Calculated properties

crystal, case, method, remark, result
Bi2InSbTe6, "Vac_Bi^0 center (site 1 of 2) in a sheet, 20-atom simulation cell", PBEsol, -, height between the outermost atoms 7.502 Å; mean outward shift of the defect site's first shell of neighbours 0.014 Å; largest shift of a host atom 1.999 Å
WNbTe4, "Vac_Nb^0 center in a sheet, 36-atom simulation cell", r2SCAN, -, height between the outermost atoms 3.833 Å; mean outward shift of the defect site's first shell of neighbours -0.259 Å; largest shift of a host atom 0.445 Å
LiAl3, "(100) surface slab, ~10 Å thick, outermost Al replaced by In", PBE, doubtful, height between the outermost atoms 8.833 Å
GeSnI4, "Ag_Sn center in a sheet, 25% Ag doping", PBE, -, height between the outermost atoms 3.712 Å; mean distance from the doped site to its 6 nearest neighbours 3.099 Å; change in area per atom -3.077 %
BiSb3Te6, "Sb_Te^0 center (site 5 of 6) in a sheet, 20-atom simulation cell", LDA, -, height between the outermost atoms 7.433 Å; mean outward shift of the defect site's first shell of neighbours -0.101 Å; largest shift of a host atom 0.111 Å
MoTe2, "Sb substituting for Te in a sheet, 7.14% Sb", PBEsol, -, height between the outermost atoms 3.804 Å; mean distance from the doped site to its 3 nearest neighbours 2.764 Å; change in area per atom -1.155 %
Ti3SnSe8, "Vac_Se^0 center (next to 3 Ti) in a sheet, 36-atom simulation cell", PBEsol, -, height between the outermost atoms 3.258 Å; mean outward shift of the defect site's first shell of neighbours 0.473 Å; largest shift of a host atom 0.474 Å
GeSb2Te4, "Sb_Ge^0 center in a sheet, 28-atom simulation cell", PBE, -, height between the outermost atoms 11.25 Å; mean outward shift of the defect site's first shell of neighbours 0.154 Å; largest shift of a host atom 0.154 Å